First-principles data

Compound	Space group	Case	Method	Remark	ΔE_f [eV]
La2InSi2	P4/mbm	neutral silicon vacancy (V_{Si}), pure-element reservoirs, 30-atom supercell	AM05	doubtful: it includes the strain energy of another functional's geometry	1.53